DFT results

crystal & theory & remark & substitution energy (Ge taken from solid Ge, Ti returned to solid Ti) [eV] & segregation energy (from the like site 5.1 Å deep, negative if this site is favored) [eV] \\
\hline
single Ge-for-Ti substitution 0.2 Å under the mixed Si–Ti termination of Ti5Si3(0001) & r2SCAN+rVV10 on rescaled rev-vdW-DF2 geometries & the same calculation in rev-vdW-DF2 missed its lab check on pure metals; the slab may have a lower magnetic state; a whole plane shifted sideways, so it may depend on the slab's size & 0.37 & -2.20 \\